According to r2SCAN+rVV10, a cluster of 2 Au atoms on the clean rutile TiO2(110) surface (unreacted with the surface) (remark: this method missed its lab check; depends on the slab's thickness) has an E(heaped or upright) − E(flat-lying) of 0.82 eV.